First-principles data

## CaAgAuSiTe3Se (P1)
PET-OMat-S (machine-learned potential) results
remark: without LO-TO splitting
top zone-centre optical mode: 384 cm⁻¹